Calculated properties

1. tetragonal TmBi$_2$O$_4$Cl [P4/mmm], neutral Bi vacancy (VBi), 32-atom cell, from the pure elements: r2SCAN meta-GGA formation enthalpy 5.95 eV